{"formula": "Sc3InS6", "sg": "R3", "xc": "MS1", "CBM effective mass [m0]": 0.82}